DFT results

According to rev-vdW-DF2 with HSE06 band edges, interstitial Pt in Ge4SeS3 [P-1] (an ordered alloy, with the pure elements as reservoirs) (remark: a lower state may be missing; not checked against measurements) has a defect formation energy E^f for a mid-gap Fermi level of 0.42 eV and a stable charge state q at midgap EF of 0.00 e.
At the HSE06 level, a Feᵢ center in ZrHfO₄ [#4] (ordered structure, atoms exchanged with the bulk elements) (remark: a lower state may be missing; a hybrid suits this metal reservoir poorly; not checked against measurements) shows a defect formation energy E^f for a mid-gap Fermi level of 2.48 eV, a stable charge state q at midgap EF of 2 e, an energy of formation for net charge +4 with the electron chemical potential at the VBM of -6.46 eV, an energy of formation for net charge +3 with the electron chemical potential at the VBM of -5.29 eV, an energy of formation for net charge +2 with the electron chemical potential at the VBM of -3.25 eV and an energy of formation for net charge +1 with the electron chemical potential at the VBM of -0.04 eV.
According to rev-vdW-DF2 with HSE06 band edges, a Ge_Al center in rhombohedral perovskite AlLaO₃ (each chemical potential set to the energy per atom of the pure element) (remark: not checked against measurements) has a defect formation energy E^f for a mid-gap Fermi level of 4.09 eV and a stable charge state q at midgap EF of 1 e.
According to r2SCAN with HSE06 band edges, interstitial Cu in cubic La2O3 [Ia-3] (with the pure elements as reservoirs) (remark: a lower state may be missing; not checked against measurements) has a defect formation energy E^f for a mid-gap Fermi level of 1.38 eV and a stable charge state q at midgap EF of 1 e.
At the HSE06 level, a Pb_Cd center in cubic CdMg₃Te₄ [#215] (ordered structure, atoms exchanged with the bulk elements) (remark: not checked against measurements) shows a defect formation energy E^f for a mid-gap Fermi level of 1.07 eV, a stable charge state q at midgap EF of 0.00 e, an energy of formation for net charge +2 with the electron chemical potential at the VBM of 0.06 eV, an energy of formation for net charge +1 with the electron chemical potential at the VBM of 0.29 eV and an energy of formation for net charge 0 with the electron chemical potential at the VBM of 1.07 eV.
According to HSE06, a Se_P center in tetragonal AlInP₂ [#115] (each chemical potential set to the energy per atom of the pure element) (remark: not checked against measurements) has a defect formation energy E^f for a mid-gap Fermi level of -0.29 eV, a stable charge state q at midgap EF of 1 e and an energy of formation for net charge +1 with the electron chemical potential at the VBM of -1.43 eV.
At the rev-vdW-DF2 with HSE06 band edges level, Ba on Al's site in Al8SbAs7 [F-43m] (an ordered alloy, on the 16e site with 4 As neighbours at a mean 2.48 Å, with the pure elements as reservoirs) (remark: not converged with the cell's size; not checked against measurements) shows a defect formation energy E^f for a mid-gap Fermi level of 1.44 eV and a stable charge state q at midgap EF of 0.00 e.
At the rev-vdW-DF2 with HSE06 band edges level, a Coᵢ center in trigonal Te (each chemical potential set to the energy per atom of the pure element) (remark: an unsure finite-size correction; a lower state may be missing; not checked against measurements) shows a defect formation energy E^f for a mid-gap Fermi level of 0.94 eV and a stable charge state q at midgap EF of 0.00 e.
According to rev-vdW-DF2 with HSE06 band edges, Ni on In's site in InAl3P4 [P-43m] (an ordered alloy, with the pure elements as reservoirs) (remark: not checked against measurements) has a defect formation energy E^f for a mid-gap Fermi level of 1.44 eV and a stable charge state q at midgap EF of -1 e.
At the rev-vdW-DF2 with HSE06 band edges level, Nb on Sc's site in cubic Sc2O3 [Ia-3] (on the 8a site with 6 O neighbours at a mean 2.12 Å, with the pure elements as reservoirs) (remark: not checked against measurements) shows a defect formation energy E^f for a mid-gap Fermi level of 2.19 eV and a stable charge state q at midgap EF of 2 e.
According to r2SCAN with HSE06 band edges, an Agᵢ center in cubic AlGa₇As₈ [#216] (ordered structure, atoms exchanged with the bulk elements) (remark: a lower state may be missing; not checked against measurements) has a defect formation energy E^f for a mid-gap Fermi level of 2.11 eV and a stable charge state q at midgap EF of 1 e.
According to HSE06, a Pt_Cd center in wurtzite CdS [#186] (each chemical potential set to the energy per atom of the pure element) (remark: a hybrid suits this metal reservoir poorly; not checked against measurements) has a defect formation energy E^f for a mid-gap Fermi level of 2.70 eV, a stable charge state q at midgap EF of 0.00 e, an energy of formation for net charge +1 with the electron chemical potential at the VBM of 1.91 eV, an energy of formation for net charge 0 with the electron chemical potential at the VBM of 2.70 eV and an energy of formation for net charge -1 with the electron chemical potential at the VBM of 4.46 eV.
According to r2SCAN+rVV10 with HSE06 band edges, a Crᵢ center in cubic Al₄Sb₃As [#215] (ordered structure, atoms exchanged with the bulk elements) (remark: a lower state may be missing; not checked against measurements) has a defect formation energy E^f for a mid-gap Fermi level of 1.30 eV and a stable charge state q at midgap EF of 1 e.
According to r2SCAN+rVV10 with HSE06 band edges, an Arᵢ center in alpha-Sb₂Te₃ (each chemical potential set to the energy per atom of the pure element) (remark: an unsure finite-size correction; a lower state may be missing; not converged with the cell's size; not checked against measurements) has a defect formation energy E^f for a mid-gap Fermi level of 2.05 eV and a stable charge state q at midgap EF of 0.00 e.
At the rev-vdW-DF2 with HSE06 band edges level, vanadium substituting for aluminum in normal spinel Al₂MgO₄ (each chemical potential set to the energy per atom of the pure element) (remark: not checked against measurements) shows a defect formation energy E^f for a mid-gap Fermi level of 2.61 eV and a stable charge state q at midgap EF of 0.00 e.
According to r2SCAN+rVV10 with HSE06 band edges, an Ag_Bi center in α-Bi₂Se₃ (each chemical potential set to the energy per atom of the pure element) (remark: not checked against measurements) has a defect formation energy E^f for a mid-gap Fermi level of 1.35 eV and a stable charge state q at midgap EF of -2 e.
At the HSE06 level, a Re_Cd center in CdTe (each chemical potential set to the energy per atom of the pure element) (remark: a hybrid suits this metal reservoir poorly; not checked against measurements) shows a defect formation energy E^f for a mid-gap Fermi level of 4.15 eV, a stable charge state q at midgap EF of 1 e, an energy of formation for net charge +2 with the electron chemical potential at the VBM of 3.15 eV, an energy of formation for net charge +1 with the electron chemical potential at the VBM of 3.36 eV and an energy of formation for net charge 0 with the electron chemical potential at the VBM of 4.18 eV.
At the r2SCAN+rVV10 with HSE06 band edges level, a Rh_Ge center in cristobalite-like GeSe₂ [#122] (under the most favourable growth conditions for the dopant, Δμ_Rh = -1.18 eV and Δμ_Ge = -0.49 eV relative to the elemental phases) (remark: not checked against measurements) shows a defect formation energy E^f for a mid-gap Fermi level of 2.12 eV.
According to rev-vdW-DF2 with HSE06 band edges, a Pdᵢ center in alpha-quartz GeO₂ [#152] (each chemical potential set to the energy per atom of the pure element) (remark: a lower state may be missing; not checked against measurements) has a defect formation energy E^f for a mid-gap Fermi level of 1.88 eV and a stable charge state q at midgap EF of 1 e.
According to HSE06, an Ir_In center in cubic Al₃InAs₄ [#215] (ordered structure, atoms exchanged with the bulk elements) (remark: a hybrid suits this metal reservoir poorly; not checked against measurements) has a defect formation energy E^f for a mid-gap Fermi level of 2.37 eV, a stable charge state q at midgap EF of 0.00 e, an energy of formation for net charge +2 with the electron chemical potential at the VBM of 1.41 eV, an energy of formation for net charge +1 with the electron chemical potential at the VBM of 1.60 eV, an energy of formation for net charge 0 with the electron chemical potential at the VBM of 2.37 eV and an energy of formation for net charge -1 with the electron chemical potential at the VBM of 3.50 eV.
At the HSE06 level, a Bi_Be center in wurtzite BeO [#186] (each chemical potential set to the energy per atom of the pure element) (remark: not checked against measurements) shows a defect formation energy E^f for a mid-gap Fermi level of 11.47 eV, a stable charge state q at midgap EF of 1 e, an energy of formation for net charge +3 with the electron chemical potential at the VBM of 3.74 eV, an energy of formation for net charge +2 with the electron chemical potential at the VBM of 4.78 eV, an energy of formation for net charge +1 with the electron chemical potential at the VBM of 6.69 eV and an energy of formation for net charge 0 with the electron chemical potential at the VBM of 12.90 eV.
According to HSE06, a Pd_Al center in cubic Al₃GaP₄ [#215] (ordered structure, atoms exchanged with the bulk elements) (remark: a hybrid suits this metal reservoir poorly; not checked against measurements) has a defect formation energy E^f for a mid-gap Fermi level of 2.66 eV, a stable charge state q at midgap EF of -1 e, an energy of formation for net charge +1 with the electron chemical potential at the VBM of 2.29 eV, an energy of formation for net charge 0 with the electron chemical potential at the VBM of 2.75 eV, an energy of formation for net charge -1 with the electron chemical potential at the VBM of 3.81 eV and an energy of formation for net charge -2 with the electron chemical potential at the VBM of 5.66 eV.
According to rev-vdW-DF2 with HSE06 band edges, interstitial K in rhombohedral Bi2Te3 [R-3m] (with the pure elements as reservoirs) (remark: a lower state may be missing; not converged with the cell's size; not checked against measurements) has a defect formation energy E^f for a mid-gap Fermi level of -0.55 eV and a stable charge state q at midgap EF of 1 e.
At the r2SCAN+rVV10 with HSE06 band edges level, a W_Al center in tetragonal AlGaSb₂ [#115] (ordered structure, atoms exchanged with the bulk elements) (remark: not checked against measurements) shows a defect formation energy E^f for a mid-gap Fermi level of 4.00 eV and a stable charge state q at midgap EF of 1 e.